Simulation summary

Formula	Symmetry	Theory	Mean distance from K to its 6 nearest neighbours [Å]
CsK4ClI4	Immm	HSE06	3.544